Calculated properties

Task: estimate the r2SCAN meta-GGA result for ordered Mg0.4Cd0.2Zn0.4Se in I-4m2, #119 (under uniaxial strain of +1.2% in the [100] direction).
Answer: mean electron mass 0.16 electron masses

Task: estimate the r2SCAN meta-GGA result for AgAlSe2 in Pna2_1, #33.
Answer: mean electron mass 0.16 electron masses

Task: estimate the DFT (PBEsol) result for ordered TiSi0.5Ge0.5O4 in I-4m2, #119.
Answer: mean electron mass 3.83 electron masses

Task: estimate the DFT (PBEsol) result for LaPS in Pnma, #62 (under uniaxial strain of -1.5% in the [100] direction) (remark: doubtful: the gap is so narrow that the bands may be inverted).
Answer: mean electron mass 0.32 electron masses

Q: What does DFT (PBEsol) give for Cs2CdSnTeSe3 in Cm, #8 (remark: doubtful)?
A: The mean electron mass is 0.49 electron masses.

Task: estimate the r2SCAN meta-GGA result for MgAg2GeS4 in I-42m, #121.
Answer: mean electron mass 0.22 electron masses

Task: estimate the rVV10 result for C24H28N2O4 in C2/c, #15.
Answer: mean electron mass 1.79 electron masses

Task: estimate the MS0 result for wurtzite MgTe (ε = -4.5% along [11-20], all other strain components zero).
Answer: mean electron mass 0.20 electron masses

Q: What does r²SCAN+D3(BJ) give for Ga5Al3Te3Se5 in P3m1 (at 1 GPa)?
A: The mean electron mass is 0.47 electron masses.

Task: estimate the SCC-DFTB+LJ (tight binding) result for C50H48N6O2 in P-1 (remark: doubtful).
Answer: mean electron mass 6.24 electron masses

Task: estimate the AM05 result for ordered Ba0.5Sr0.5ZrO3 in Imm2, #44.
Answer: mean electron mass 0.64 electron masses

Q: What does HSE06 hybrid DFT give for chalcopyrite MgSiP2 in I-42d (-0.5% uniaxial strain along [100])?
A: The mean electron mass is 0.34 electron masses.

Task: estimate the rev-vdW-DF2 result for PbSrPBr in R3m, #160.
Answer: mean electron mass 0.26 electron masses

Task: estimate the mTASK result for Cd6S2SeTe3 in P3m1.
Answer: mean electron mass 0.18 electron masses

Q: What does HLE17 give for Hf3S5Se in Cm, #8 (under +1.5% shear between [010] and [100]) (remark: doubtful)?
A: The mean electron mass is 0.69 electron masses.

Q: What does HSE06 hybrid DFT give for HfO2 in Pbcn, #60 (under uniaxial strain of -1.5% in the [001] direction)?
A: The mean electron mass is 0.94 electron masses.